DFT results

formula  space group  case  theory  remark  result
Zn3GaAl  P63mc  -  DFT-PBEsol  -  lowest optical phonon at the zone centre (negative if imaginary) 23.16 cm⁻¹; resistivity from phonons at 300 K (in the basal plane) 8.834 μΩ cm; resistivity from phonons at 300 K (along c) 6.734 μΩ cm; electron-phonon coupling constant λ 0.595; electrons' mean free path at 300 K 10.31 nm
bcc SF6  -  under an applied pressure of 4 GPa  MACE-MPA-0+D3(BJ) (machine-learned potential)  -  lowest optical phonon at the zone centre (negative if imaginary) -56.32 cm⁻¹
CdBe3S3Se  Pmm2  +3% uniaxial strain along [100], other dimensions held  DFT-PBEsol  -  lowest optical phonon at the zone centre (negative if imaginary) 68.17 cm⁻¹
trigonal Zr2SSe2Te  P3m1  fixed Sn2SSe2Te cell  rVV10  -  lowest optical phonon at the zone centre (negative if imaginary) 23.48 cm⁻¹
tetragonal Li2ZnSiSe4  I-4  -  DFT-r2SCAN  -  lowest optical phonon at the zone centre (negative if imaginary) 70.62 cm⁻¹
Rb2NaInI4  P2/m  -0.75% biaxial strain in the (100) plane  DFT-PBEsol  -  lowest optical phonon at the zone centre (negative if imaginary) 23.26 cm⁻¹; mean electronic relative permittivity 3.786; long-wavelength refractive index (mean over directions) 1.946
orthorhombic MgZn4S3Te2  Imm2  +2% uniaxial deformation along [100]  DFT-r2SCAN  -  lowest optical phonon at the zone centre (negative if imaginary) 42.89 cm⁻¹; mean electronic relative permittivity 5.995; long-wavelength refractive index (mean over directions) 2.448
hexagonal TiIrGe  P-6m2  +0.75% uniaxial deformation along [0001]  DFT-r2SCAN  -  lowest optical phonon at the zone centre (negative if imaginary) 110.9 cm⁻¹
orthorhombic Cs3H2F  Immm  -  DFT-PBEsol  -  lowest optical phonon at the zone centre (negative if imaginary) 38.20 cm⁻¹; mean electronic relative permittivity 2.989; long-wavelength refractive index (mean over directions) 1.729
orthorhombic NbVFe  Imma  ε_biax = +2.4% in the (010) plane, all other strains zero  DFT-r2SCAN  doubtful  lowest optical phonon at the zone centre (negative if imaginary) 150.6 cm⁻¹
Bi2Te3-type In2Te3  -  +4.5% uniaxial deformation along [11-20]  r2SCAN+D3(BJ)  -  lowest optical phonon at the zone centre (negative if imaginary) -49.63 cm⁻¹
tetragonal K2Mg2SbBi  P4mm  -  PET-OMat-S (machine-learned potential)  -  lowest optical phonon at the zone centre (negative if imaginary) 60.89 cm⁻¹; mean lattice thermal conductivity at 300 K 1.837 W/(m K); lattice thermal conductivity across the c axis at 300 K 2.415 W/(m K); lattice thermal conductivity along the c axis at 300 K 0.681 W/(m K); mean lattice thermal conductivity at 300 K with a single isotope of each element 1.858 W/(m K)
trigonal PtAl5  P-3m1  -  PET-OMat-S (machine-learned potential)  -  lowest optical phonon at the zone centre (negative if imaginary) 57.48 cm⁻¹
B20 NiSi  P213  +2.4% uniaxial strain along [001], other dimensions held  PET-MAD-S 1.6 (machine-learned potential)  -  lowest optical phonon at the zone centre (negative if imaginary) 87.93 cm⁻¹
tetragonal AgSc2In  P4/mmm  fixed MgSc2In cell  BEEF-vdW  -  lowest optical phonon at the zone centre (negative if imaginary) 76.45 cm⁻¹
tetragonal MoAl  P4/mmm  -  DFT-PBEsol  -  lowest optical phonon at the zone centre (negative if imaginary) 203.2 cm⁻¹
delafossite LaCuO2  R-3m  +3% strain along [11-20], no Poisson relaxation  WC  -  lowest optical phonon at the zone centre (negative if imaginary) 109.6 cm⁻¹
tetragonal AuCuIn4  P4/mmm  -0.5% biaxial strain parallel to (110)  DFT-r2SCAN  -  lowest optical phonon at the zone centre (negative if imaginary) 66.01 cm⁻¹
cubic Nb2TaMo  Fm-3m  -  DFT-PBEsol  -  lowest optical phonon at the zone centre (negative if imaginary) 165.3 cm⁻¹; electron-phonon coupling constant λ 0.657; electrons' mean free path at 300 K 5.675 nm
monoclinic La3Y2LuSb3As3  Cm  -  DFT-r2SCAN  -  lowest optical phonon at the zone centre (negative if imaginary) 76.45 cm⁻¹
trigonal SrPb2S3  P-3m1  -  PET-MAD-S 1.6 (machine-learned potential)  -  lowest optical phonon at the zone centre (negative if imaginary) 40.68 cm⁻¹; mean lattice thermal conductivity at 300 K 1.265 W/(m K); lattice thermal conductivity across the c axis at 300 K 1.308 W/(m K); lattice thermal conductivity along the c axis at 300 K 1.179 W/(m K); mean lattice thermal conductivity at 300 K with a single isotope of each element 1.266 W/(m K)
tetragonal VPd  P4/mmm  -  DFT-HSE06  -  lowest optical phonon at the zone centre (negative if imaginary) 158.9 cm⁻¹
tetragonal TiPt5P  P4/mmm  shear strain of +2.25% between the [110] and [001] directions  DFT-PBEsol  -  lowest optical phonon at the zone centre (negative if imaginary) 72.63 cm⁻¹
monoclinic Mg4ZnCdAs4  Cm  -  PET-OMat-S (machine-learned potential)  -  lowest optical phonon at the zone centre (negative if imaginary) 24.60 cm⁻¹
hexagonal TaAl2  P6/mmm  fixed ZrAl2 cell  DFT-PBEsol  -  lowest optical phonon at the zone centre (negative if imaginary) -33.13 cm⁻¹
cubic Cr6PdPtN2  Fm-3m  shear strain of +2.25% between the [001] and [110] directions  DFT-r2SCAN  -  lowest optical phonon at the zone centre (negative if imaginary) 107.8 cm⁻¹
K2BaSnI6  R3  -1.6% uniaxial strain along [11-20]  DFT-HSE06  -  lowest optical phonon at the zone centre (negative if imaginary) 28.78 cm⁻¹
NaIBr2  R-3m  -  SevenNet-l3i5 (machine-learned potential)  -  lowest optical phonon at the zone centre (negative if imaginary) 53.23 cm⁻¹
Ga2PbBr6  R3  -  HSE06+D3  -  lowest optical phonon at the zone centre (negative if imaginary) 27.25 cm⁻¹
trigonal In4Al2PSb5  P3m1  +3% biaxial strain parallel to (0001)  PET-OMat-S (machine-learned potential)  -  lowest optical phonon at the zone centre (negative if imaginary) 24.05 cm⁻¹
orthorhombic SnPbGe4  Imm2  shear strain of +2.25% between the [010] and [100] directions  DFT-HSE06  -  lowest optical phonon at the zone centre (negative if imaginary) 35.16 cm⁻¹
CsOsF6  R-3m  -  DFT (LDA)  -  lowest optical phonon at the zone centre (negative if imaginary) -51.59 cm⁻¹